DFT results

tetragonal SrRh2As2 in I4/mmm, No. 139 | PBEsol+DMFT | largest long-lived d-shell local moment in the paramagnetic state: 0.099 Bohr magnetons | largest instantaneous d-electron local moment: 1.206 Bohr magnetons | quasiparticle mass renormalization: 1.092
(11-20) trigonal ordered Hg0.5Zn0.5Se0.5Te0.5 surface in P3m1, No. 156, slab thickness = 10.7 Å | r2SCAN meta-GGA | ionization energy: 5.34 eV
trigonal Sn3S4Se2 in P3m1, No. 156, Sb atom occupying a Se lattice site (Sb_Se) (site 1 of 2), Sb doping level: 12.5% | vdW-DF2 (remark: doubtful) | net spin magnetic moment per cell: 0.095 Bohr magnetons | max. atomic spin moment m_s: 0.014 Bohr magnetons
orthorhombic Ni5Si in Cmmm, No. 65, neutral Ni vacancy (V_Ni) (site 3 of 3), periodic cell with 36 atoms | HSEsol | max. atomic spin moment m_s: 0.816 Bohr magnetons
(10-10) trigonal Sc3Ir2Co surface in P-3m1, No. 164, slab thickness = 3.9 Å | DFT (PBEsol) | DOS near E_F (about ±0.2 eV): 0.687 states/eV per atom | max. atomic spin moment m_s: 0.000 Bohr magnetons
(1 0 1) tetragonal AuAl surface in I4/mcm, No. 140, slab thickness = 10.5 Å | PBEsol+D3(BJ) | E_vac − E_F: 4.01 eV
tetragonal Fr2PoCl4Br2 in I4/mmm, No. 139, neutral Po vacancy (V_Po), periodic cell with 36 atoms | r2SCAN meta-GGA (remark: doubtful: the cell's symmetry or starting geometry may have kept it from a lower structure) | net spin magnetic moment per cell: 1.999 Bohr magnetons | max. atomic spin moment m_s: 0.303 Bohr magnetons
(1 0 1) tetragonal Cr3B2 surface in P4/mbm, No. 127, slab thickness = 8.9 Å | DFT (PBEsol) | mean NN distance: 1.992 Å | height difference between the highest and lowest nuclei in the film: 8.094 Å | smallest interatomic separation: 1.739 Å